Calculated properties

crystal & symmetry & case & theory & remark & result \\
\hline
Pd-Al compound Pd$_{2}$Al$_{3}$ & P$\bar{3}$m1, #164 & (01$\bar{1}$2) slab, D513 structure, 16.9 Å slab, relaxed in the 1×1 cell, cut between atomic planes 1.93 Å apart, with Pd and Al outermost on both sides & r2SCAN & the indices depend on the axes' setting, which may be turned 180° about c from the usual one & work function 4.72 eV \\
amorphous In-Ga-Zn oxide (In:Ga:Zn = 2:1:3) & - & In atom (neighbours O at 2.07, 2.14, 2.14, 2.20, 2.23 and 2.62 Å; nearest metal Zn at 2.86 Å; 2.53 Å from the defect) at interstitial H (charge +1; as a hydroxyl; nearest metals Zn at 2.4 Å, In at 2.5 Å, Zn at 2.7 Å, In at 2.7 Å and Ga at 3.0 Å) & r2SCAN ΔSCF & not checked against measurements; a learned potential made the glass; includes a lasting rearrangement of the glass; without the cell's charged background, about 0.2 eV higher per unit of positive charge & core-level In 3d binding-energy shift (relative to its element's mean in the defect-free film) 0.26 eV \\
the gas-phase abstraction Ru(cymene)(chd) + CH3 → Ru(cyclo[C(CH(CH2)(CH3))CHCHC(CH3)CHCH])(chd) + CH4 & - & chd: 1,3-cyclohexadiene, cymene: p-cymene & ωB97M-V//ωB97X-D3(BJ) & this method missed its lab check on activation energies & activation enthalpy at 298 K (from separated reactants, doublet path) 54.8 kJ/mol \\
molybdenum silicide (MoSi$_{2}$) & P6$_{2}$22, #180 & C40 structure, (11$\bar{2}$1)[1$\bar{1}$00] shear, all other stress components relaxed & PBEsol & the same calculation in r2SCAN missed its lab check; treated as a metal, though r2SCAN gives it a small gap & ideal shear strength (first peak of the true stress) 23.5 GPa \\
gaseous TaHCl4 & - & name: tetrachlorohydridotantalum & binary-encounter-Bethe (BEB) theory on G0W0 levels//ωB97X-D3(BJ) & not checked against measurements & total electron-impact ionization cross section at 12 eV 0.151 Å²; total electron-impact ionization cross section at 15 eV 2.27 Å²; total electron-impact ionization cross section at 20 eV 7.04 Å²; total electron-impact ionization cross section at 30 eV 13.0 Å²; total electron-impact ionization cross section at 50 eV 17.5 Å²; total electron-impact ionization cross section at 70 eV 18.2 Å² \\
a shorted capacitor of polar (Pca21) HfO2 (001) between Ti-ended TiN(111) electrodes & - & 8 cation planes thick, rock-salt TiN strained to fit the film, abrupt single-domain model, polarization counted from cubic fluorite, with 1/2 O removed and 1/2 F added for each outermost cation at its top interface, polarized toward the top interface & LDA on r2SCAN+rVV10 geometries & not checked against measurements & out-of-plane electric field in the film (negative if it opposes the polarization) -0.4 MV/cm \\
elementary step HCOOH* ⟶ CHOH* + O* on a Ru(10$\bar{1}$5) surface precovered with trimethylenemethane, C(CH2)3, at 2.2 nm⁻² & - & 1.35 nm² cell, tmm: trimethylenemethane & rev-vdW-DF2 & this method missed its lab check on clean surfaces' barriers; the layer rearranges into a lower form than its reference; the layer has a lower arrangement that the search missed; counts from the reactant's rearranged layer; the search may have missed a lower arrangement of the layer & reverse activation barrier from the separately adsorbed products 1.46 eV \\
GaP (F-43m) with C on 6.25% of the P sites (1.5×10²¹ cm⁻³) & - & periodic array of neutral dopants, at the undoped r2SCAN lattice, no spin-orbit coupling & TASK on r2SCAN geometries & not checked against measurements & dopant scattering potential for holes (rms matrix element times cell volume, between states 0.81 Å⁻¹ apart and 0.29 eV from the band edge) 8 eV Å³ \\
α-GaN & - & P$_\text{N}$-Be$_\text{Ga}$ associate, charge 0, spin 1/2, about Cs symmetry, nucleus: N with 1 Be at 1.74 Å and 3 Ga at 1.94 to 1.97 Å, 3.02 Å from the atom with the most spin & r2SCAN on HSE06 geometries & - & net spin on the atom (in its Voronoi cell) 0.077 electrons \\
decomposition of Rh(CH$_{2}$CHCH$_{2}$)(CH$_{2}$CHCH)* to Rh(CH$_{2}$CHCH$_{2}$)* + CH$_{2}$CHCH* on the (110) face of RhAl terminated by both aluminum and rhodium and carrying 11.9 Al adatoms per square nanometer & - & 1.01 nm² surface supercell & RPBE//rev-vdW-DF2 & DFT didn't follow the whole path & activation barrier from the adsorbed reactant 0.40 eV; reverse activation barrier from the separately adsorbed products 1.94 eV \\
the transition state of the gas-phase oxidative addition CuI + CH3CH2I → Cu(C2H5)I2 & - & triplet path & ωB97X-D3(BJ) & - & magnitude of the imaginary frequency 306 cm-1; I-I distance (additional bond between the two reactants) 3.61 Å; I-I Mayer bond order (additional bond between the two reactants) 0.13; total Hirshfeld charge on the first reactant's atoms -0.05 e; net spin population on the first reactant's atoms 1.34 \\
tantalum nitride (Ta$_{2}$N) & P$\bar{3}$1m, #162 & point defect Bi$_\text{Ta}$ & r2SCAN & not checked against measurements & solution energy (against bulk Bi and bulk Ta) 5.67 eV \\
reaction Pt(acac)2(g) + Si2H6(g) → Pt(s) + 2 SiH3OC(CH3)(CHC(CH3)(O))(g) & - & acac: acetylacetonate & r2SCAN+rVV10//rev-vdW-DF2 & this method missed its lab check, putting depositions too far uphill & electronic reaction energy -2.20 eV; reaction free energy with each gas at 1 bar (200 °C) -2.27 eV; reaction free energy with each gas at 1 bar (300 °C) -2.28 eV; reaction free energy with each gas at 1 bar (400 °C) -2.30 eV \\
Ni_S defect in a free-standing 1T-SnS$_{2}$ monolayer & - & - & r2SCAN+rVV10 & the same atoms are lower as another defect; such values missed their lab check & transition level above valence band (0/-1) 2.02 eV; transition level below conduction band (0/-1) -0.07 eV; transition level relative to the vacuum level (0/-1) -5.09 eV \\
amorphous 1:2:1 indium-gallium-zinc oxide & - & O atom (bonded to 2 In, 1 Ga and 1 Zn; to 2 In and 1 Ga without the defect; 2.64 Å from the defect) at interstitial H (charge -1; as H on metal; nearest metals In at 1.7 Å, Ga at 2.5 Å, Ga at 3.1 Å, Ga at 3.1 Å and In at 3.2 Å) & HSE06 on r2SCAN geometries & such values missed their lab check; a learned potential made the glass; usually not the lowest form at this charge & quadrupole coupling C_Q of ¹⁷O 4.10 MHz \\
Ge (Fd-3m) doped with 0.781 at.% substitutional Be (3.4×10²⁰ cm⁻³) & - & non-SOC calculation, ordered array of neutral impurities, host at its undoped r2SCAN lattice constants, conduction band edge defined at L & r2SCAN & the same calculation in HSE06 missed its lab check; the band edge that is followed isn't the host's outermost in this method & calculated change in the band gap on doping (between the host-like band edges) -0.036 eV \\
gas-phase protolysis Si(CH$_{3}$)$_{2}$(N(CH$_{3}$)$_{2}$)(NH$_{2}$) + NH$_{3}$ → Si(CH$_{3}$)(N(CH$_{3}$)$_{2}$)(NH$_{2}$)$_{2}$ + CH$_{4}$ & - & - & CCSD(T)//ωB97X-D3(BJ) & - & reaction enthalpy at 298 K -69.5 kJ/mol \\
interstitial F at the coincidence interface of Pnma NiSi(010) with Ta-terminated WC-type TaN(0001) & - & one solute atom per 1.42 nm², matched at 5:19 surface cells, rotated by 7.4°, TaN strained by 3.5% and -3% & PBEsol & not checked against measurements; an idealized interface, with no sites tried inside the TaN & segregation energy from an interstitial site in bulk NiSi (negative if bound) (most stable site) -2.45 eV \\
entrance-channel complex of the gas-phase Sn(CH$_{3}$O)Cl + CH$_{3}$OH → Sn(CH$_{3}$O)$_{2}$ + HCl protolysis & - & spin-zero state & ωB97X-D3(BJ) & - & H-Cl distance (bond that the reaction forms) 3.47 Å; H-Cl Mayer bond order (bond that the reaction forms) 0.00 \\
amorphous 1:3:2 indium-gallium-zinc oxide & - & O atom (bonded to 2 In, 1 Ga and 1 Zn; 2.63 Å from the defect) at interstitial H (charge +1; as a hydroxyl; nearest metals Ga at 2.4 Å, In at 2.5 Å, In at 2.5 Å, Zn at 2.7 Å and Ga at 2.9 Å) & r2SCAN & such values missed their lab check; a learned potential made the glass & quadrupole coupling C_Q of ¹⁷O -2.71 MHz; field-gradient asymmetry η 0.43 \\
initially bare Al(111), then modified (added Br: 4.8 per nm²) & - & recoil ejection of AlBr from the surface, kick along the outward normal to the group AlBr as a whole with ligands that it shared with its neighbours, which has 7 Al-Al and 1 Br-Al bonds to the surface and whose Al lies 3.38 Å below the highest atom, 0.83 nm² cell at 0 K, one trajectory after a recoil of 3.276 eV & r2SCAN molecular dynamics & - & kinetic energy of the AlBr along the normal (at 249.22 fs) 0.27 eV; kinetic energy of the AlBr along the normal (at 331.03 fs) 0.18 eV; kinetic energy of the AlBr along the normal (at 416.74 fs) 0.16 eV \\
monoclinic HfO$_{2}$ & P2$_{1}$/c, #14 & O$_\text{i}$-Ti$_\text{Hf}$ associate, charge +1, spin 1/2, about C1 symmetry, nucleus: O with 3 Hf at 2.06 to 2.12 Å and 1 O at 2.22 Å, 2.22 Å from the atom with the most spin & PBEsol on HSE06 geometries & - & isotropic ¹⁷O hyperfine coupling a -19.4 MHz; axial ¹⁷O hyperfine coupling b (A∥ = a + 2b) -28.2 MHz; quadrupole coupling eQVzz/h of ¹⁷O -1.81 MHz; net spin on the atom (in its Voronoi cell) 0.176 electrons \\
diamond-cubic Ge & - & point defect Fe$_\text{Ge}$, at the measured lattice, charge -2, spin 2, about D2d symmetry, nucleus: Ge with 4 Ge at 2.44 to 2.46 Å, 3.97 Å from the atom with the most spin, mean of 8 alike & r2SCAN on HSE06 geometries & - & net spin on the atom (in its Voronoi cell) 0.022 electrons \\
AlN(0001) slab with three F adatoms per four first-layer Al atoms & - & surface Al atom (bonded to 3 N and F; 1.8 Å below the adsorbate-free surface's top heavy atom; one of 2 alike) beside intact adsorbed H2S, adsorbed at an areal density of 1.00/nm² & r2SCAN on r2SCAN+rVV10 geometries & the slab has an unscreened polarization field; a bond of the surface opens & Bader charge of Al (ground state) 2.42 e; Bader charge of Al (with the core hole, counting its charge) 2.68 e; range of the initial-state Al 2p3/2 shifts over the like atoms (highest less lowest) 0.14 eV \\
Mo & Im-3m & ordered alloy with Cu on 1 of 16 Mo sites, neutral Mo15Cu cell of symmetry Pm-3m & r2SCAN & good to about 1 Å³ & volume change per Cu atom (from the pure host) -2.8 Å³ \\
an adatom of vanadium on free-standing monolayer 2H-WS2 & - & - & dielectric-dependent range-separated hybrid r2SCAN & such values missed their lab check & transition level above valence band (+1/0) 1.61 eV; transition level below conduction band (+1/0) 1.32 eV; transition level relative to the vacuum level (+1/0) -4.82 eV; transition level above valence band (0/-1) 3.03 eV; transition level below conduction band (0/-1) -0.10 eV; transition level relative to the vacuum level (0/-1) -3.40 eV \\
HF-covered fluorinated anatase TiO$_{2}$(001) (4.7 terminal F and 3.1 adsorbed HF per nm²) & - & reaction HF(g) → HF(surface, split or whole), surface unit cell of 1.28 nm² & HSE06//r2SCAN+rVV10 & not checked against measurements; a rebuilt layer, which a real surface needn't reach & mean reaction energy (from zero up to this coverage) -1.00 eV; mean reaction energy (from 1.6 per nm² up to this coverage) -0.99 eV \\
F/Nb(110) with 3.3 F atoms nm⁻² adsorbed on the originally clean surface & - & removal of one surface atom as Nb(g), surface unit cell of 0.92 nm² & rev-vdW-DF2//r2SCAN+rVV10 & not checked against measurements; an upper bound & removal energy (at the easiest site found, with any ligands taken from the surface) 8.60 eV \\
amorphous In-Ga mixed oxide with a molar In-to-Ga ratio of 1:5 & - & O atom (bonded to 1 In and 2 Ga at 1.86 to 2.06 Å), defect-free, melt-quenched sample 3 & HSE06 on r2SCAN geometries & such values missed their lab check; a learned potential made the glass & quadrupole coupling C_Q of ¹⁷O 4.92 MHz \\
amorphous In-Zn oxide (In:Zn = 1:5) & - & O atom (bonded to 4 Zn at 1.92 to 2.04 Å) (the lower in coupling of 2 such), defect-free, quenched sample 3 & HSE06 on r2SCAN geometries & such values missed their lab check; a learned potential made the glass & quadrupole coupling C_Q of ¹⁷O -2.19 MHz \\
(Li, Si) co-doped layered hexagonal GaN with 4.17% Li and 8.33% Si on the cation sites, layers held flat & - & fully relaxed, single Ga$_{42}$Si$_{4}$Li$_{2}$N$_{48}$ SQS & r2SCAN & not checked against measurements & energy relative to the wurtzite phase 474.3 meV per formula unit \\
diamond cubic Si & Fd$\bar{3}$m, #227 & Pt$_\text{Si}$-As$_\text{Si}$ associate, most stable geometry for each charge state & DD-r2SCAN & - & relaxation volume (charge 0) 0.4 Å³; slope of the formation energy with tensile biaxial strain in the (001) plane (charge 0, minimum over orientations) -58 meV/%; slope of the formation energy with tensile biaxial strain in the (001) plane (charge 0, maximum over orientations) 24 meV/%; slope of the formation energy with tensile strain under uniaxial stress along [110] (charge 0, minimum over orientations) -52 meV/%; slope of the formation energy with tensile strain under uniaxial stress along [110] (charge 0, maximum over orientations) 71 meV/% \\